DFT results

Calculations on the band of the bend of NH bonded to two Si (mixed with the antisymmetric Si-N stretch of NH bonded to two Si; the higher in wavenumber of 2 such; 2 modes per cell) at the reacting site after the step N-H* + HfCl4 → N-HfCl3* + HCl on β-Si₃N₄(0001) (NH₂: 6.0 nm⁻², NH: 6.0 nm⁻²) (supercell cross-section 1.5 nm²) with PBEsol (remark: not checked against measurements; the product may have lower forms) yield an IR intensity per cell with the field normal to the surface of 21 km/mol.

With rev-vdW-DF2, we obtain for the band of the Si-O stretch of O bonded to Hf and Si (mixed with the Hf-O stretch of O bonded to Hf and Si; one mode per cell) at the reacting site before the step O-HfBr3* + H2O → O-HfBr2(OH)* + HBr (earlier: HfBr4 binds at O-H and loses Br as HBr) on low-cristobalite SiO₂(101) (single-silanol coverage: 4.9 nm⁻²) (supercell cross-section 1.6 nm²) (remark: not checked against measurements) an IR intensity per cell with the field normal to the surface of 380 km/mol.

With r2SCAN+rVV10, we obtain for the band of the rock of SiH2 bonded to C and Ge (mixed with the rock of CH3 bonded to Si; one mode per cell) at the reacting site after the step SiH3CH3(g) → SiH2CH3* + H* (at neighbouring atoms of two dimers in one row (bare Si and bare Ge)) on adsorbate-free Si(001)-(2x1) (supercell cross-section 2.4 nm²) (remark: not checked against measurements; the product may have lower forms) an IR intensity per cell with the field normal to the surface of 0.0 km/mol.

With PBEsol, we obtain for the band of the in-plane vibration of H bonded to three W (mixed with the up-and-down vibration of H bonded to three W; the higher in wavenumber of 2 such; one mode per cell) at the reacting site after the step EtSH → SEt* + H* (EtSH dissociates at a bond to H) on clean (110) surface of tungsten (supercell cross-section 1.1 nm²) (remark: not checked against measurements; the product may have lower forms) an IR intensity per cell with the field normal to the surface of 0.0 km/mol.

Calculations on the band of the scissor of CH2 bonded to two C (the higher in wavenumber of 2 such; one mode per cell) at the reacting site after the step Ru(EtCp)2 → C14H17Ru* + H* (Ru(EtCp)2 dissociates at a C-H bond of an ethyl's CH3) on Ir(111), with a quarter layer of O in fcc hollows (2×2) (supercell cross-section 1.0 nm²) with r2SCAN+rVV10 (remark: not checked against measurements; the product may have lower forms) yield an IR intensity per cell with the field normal to the surface of 0.2 km/mol.

Calculations on the band of the symmetric Si-C stretch of CH3 bonded to Si (mixed with the Al-O stretch of O bonded to three Al and Si; one mode per cell) at the reacting site after the step SiMe3(NMe2) → SiMe3* + NMe2* on α-Al₂O₃(0001) surface without adsorbates (supercell cross-section 1.4 nm²) with PBEsol (remark: not checked against measurements; other bonds also changed, which the equation doesn't show; the product may have lower forms) yield an IR intensity per cell with the field normal to the surface of 3.6 km/mol.

Calculations on the band of the O-H stretch of weakly hydrogen-bonded OH bonded to Al (3 modes per cell) at the reacting site before the step O-H* + Hf(NMe2)4 → O-Hf(NMe2)3* + HNMe2 on (101̄0) face of AlN whose topmost Al atoms each carry one OH and whose topmost N atoms each carry one H (supercell cross-section 0.9 nm²) with rev-vdW-DF2 (remark: not checked against measurements) yield an IR intensity per cell with the field normal to the surface of 38 km/mol.

Calculations on the band of the Mo-C stretch of C bonded to three Mo, O and W (mixed with the skeletal bend at C bonded to O and W; skeletal bend at W bonded to five C and four Mo; the higher in wavenumber of 2 such; one mode per cell) at the reacting site after the step W(CO)6 → W(CO)5* + CO* on clean (110) surface of molybdenum (supercell cross-section 1.1 nm²) with r2SCAN+rVV10 (remark: not checked against measurements; the product may have lower forms) yield an IR intensity per cell with the field normal to the surface of 0.0 km/mol.

With rev-vdW-DF2, we obtain for the band of the bend of CH bonded to two C and Pt (the 4th highest in wavenumber of 5 such; 3 modes per cell) at the reacting site after the step Pt(MeCp)Me3 → C9H15Pt* + H* (Pt(MeCp)Me3 dissociates at a C-H bond of the ring's methyl) on Ru(0001), with a quarter layer of O in hcp hollows (2×2) (1.0 nm² cell) (remark: not checked against measurements; the product may have lower forms) an IR intensity per cell with the field normal to the surface of 4.9 km/mol.

Calculations on the band of the up-and-down vibration of H bonded to three Co (mixed with the in-plane vibration of H bonded to three Co; 16 modes per cell) on Co(0001), with a full layer of H in fcc hollows (supercell cross-section 0.8 nm²) with rev-vdW-DF2 (remark: not checked against measurements) yield an IR intensity per cell with the field normal to the surface of 0.1 km/mol.

With PBEsol, we obtain for the band of the Si-N stretch of NH bonded to C and Si (mixed with the rock of SiH2 bonded to N and O; one mode per cell) at the reacting site before the step O-SiH2(NHtBu)* + H2O → O-SiH2(OH)* + tBuNH2 (earlier: SiH2(NHtBu)2 binds at O-H and loses NHtBu as tBuNH2) on amorphous InGaZnO4 with 6.9 OH per nm² (1.2 nm² cell) (remark: not checked against measurements; one small patch, and a learned potential made the glass; rough, from few k-points) an IR band intensity per simulation cell (sum over both field directions parallel to the surface) of 14 km/mol.

With PBEsol, we obtain for the band of the bend of OH bonded to three La (the lower in wavenumber of 2 such; one mode per cell) at the reacting site before the step O-H* + SiMe3(NMe2) → O-SiMe3* + HNMe2 on hydroxylated hexagonal La₂O₃(0001) surface with 10.0 OH/nm² (supercell cross-section 1.2 nm²) (remark: not checked against measurements; one of several forms of this termination; rough, from few k-points) an IR band intensity per simulation cell (sum over both field directions parallel to the surface) of 110 km/mol.

With PBEsol, we obtain for the band of the bend of OH bonded to two Hf (the 6th highest in wavenumber of 7 such; 2 modes per cell) at the reacting site before the step O-H* + O-Hf(OH)3* → (O)2Hf(OH)2* + H2O (earlier: HfCl4 binds at O-H and loses Cl as HCl, then H2O replaces the grafted group's Cl with OH, releasing HCl (three times)) on hydroxylated monoclinic HfO2(-111), with 2.3 terminal OH and 2.3 bridging OH per nm² (1.3 nm² cell) (remark: not checked against measurements) an IR intensity per cell with the field normal to the surface of 59 km/mol.

With rev-vdW-DF2, we obtain for the band of the S-H stretch of weakly hydrogen-bonded SH bonded to Ge (2 modes per cell) at the reacting site before the step S-H* + MoO2Cl2 → S-MoO2Cl* + HCl on dimerized Ge(100)-(2×1) slab with one Ge–SH and one Ge–H bond per dimer (all Ge–SH on the same side of the row) (supercell cross-section 1.3 nm²) (remark: not checked against measurements) an IR intensity per cell with the field normal to the surface of 0.2 km/mol.

Calculations on the band of the symmetric Hf-N stretch of N bonded to two C and Hf (mixed with the rock of CH3 bonded to N; symmetric N-C stretch of CH3 bonded to N; one mode per cell) at the reacting site after the step Si-H* + Hf(NMe2)4 → Si-Hf(NMe2)3* + HNMe2 on 4H-SiC(0001) with one Si–H bond at every outermost Si atom (supercell cross-section 1.0 nm²) with PBEsol (remark: not checked against measurements; the product may have lower forms) yield an IR intensity per cell with the field normal to the surface of 1.3 km/mol.

With r2SCAN+rVV10, we obtain for the band of the C-H stretch of CH bonded to three C (16 modes per cell) on diamond(111), with one H on each top C atom (0.9 nm² cell) (remark: not checked against measurements) an IR intensity per cell with the field normal to the surface of 240 km/mol.

Calculations on the band of the antisymmetric Si-C stretch of CH3 bonded to Si (mixed with the rock of CH3 bonded to Si; 2 modes per cell) at the reacting site after the step O-H* + SiMe3(NMe2) → O-SiMe3* + HNMe2 on Si0.5Ge0.5(100), with OH on each dimer's Si and H on its Ge, on alternate sides of the row (1.2 nm² cell) with rev-vdW-DF2 (remark: not checked against measurements; one random arrangement of the alloy; the product may have lower forms) yield an IR intensity per cell with the field normal to the surface of 0.5 km/mol.

With PBEsol, we obtain for the band of the O-H stretch of weakly hydrogen-bonded OH bonded to Ga (the higher in wavenumber of 2 such; one mode per cell) on GaN(0001) slab with its topmost Ga atoms present as 75% Ga–OH and 25% Ga–H₂O (supercell cross-section 1.0 nm²) (remark: not checked against measurements; the slab has an unscreened polarization field; another conformer than in r2SCAN+rVV10) an IR intensity per cell with the field normal to the surface of 11 km/mol.

With rev-vdW-DF2, we obtain for the band of the antisymmetric deformation of CH3 bonded to Si (mixed with the umbrella of CH3 bonded to N; 7 modes per cell) at the reacting site after the step SiMe3(NMe2) → SiMe3* + NMe2* on clean (111) surface of gold (supercell cross-section 1.2 nm²) (remark: not checked against measurements; the real surface's full reconstruction is left out; the product may have lower forms) an IR intensity per cell with the field normal to the surface of 3.2 km/mol.